* Au$_{6}$InSb in Pmm2, No. 25, uniaxial strain ε = -1.5% along [100]: DFT (r2SCAN) unit cell dimension a 4.880 Å, cell length b 6.023 Å, unit-cell edge length c 5.140 Å, crystal density 15.59 g/cm3, avg. NN distance r$_{NN}$ 2.934 Å, shortest Sb nearest-neighbour distance 2.928 Å
* TaCoS2 in P21/c, at 6 GPa: rev-vdW-DF2 unit cell dimension a 6.771 Å, cell length b 5.818 Å, unit-cell edge length c 7.458 Å, crystal density 8.059 g/cm3, avg. NN distance r$_{NN}$ 2.292 Å, avg. 1NN shell distance (S site) 2.400 Å